Calculated properties

SnZrNa₄Se₆ (P1, triclinic) by HSE06@PBE -> calculated bandgap energy 1.34 eV
Ga₃AsSb₂ (P3m1, trigonal), neutral Sb vacancy (site 1 of 2), 24-atom host supercell by LAK (remark: doubtful) -> DOS within ~0.4 eV of E_F 0.142 states/eV per atom
Ga₂InScSe₆ (P-3m1, trigonal) by PBEsol -> DOS within ~0.4 eV of E_F 0.322 states/eV per atom
InBiSe₃ (R3m, rhombohedral), nanosheet, 3 layers thick by GLLB-SC -> reciprocal of the direction-averaged inverse hole effective mass 0.642 m0
Ga₃PAs₂ (Imm2, orthorhombic), (010)-oriented surface, 17.8 Å thick by PBEsol -> ionization potential 4.98 eV
AlGa₂Li₃O₆ (C2/m, monoclinic), (010)-oriented surface, 13.0 Å thick by MACE-MPA-0+D3(BJ) (machine-learned potential) -> γ_surf 1.99 J/m2
ordered Sc₀.₅Al₀.₅N (P3m1, trigonal) by HSE06 -> calculated min. direct gap 4.494 eV
LiMgPdHg (F-43m), (110) surface, 6.9 Å film by PBEsol (remark: doubtful: it includes the strain energy of another functional's geometry) -> γ_surf 1.00 J/m2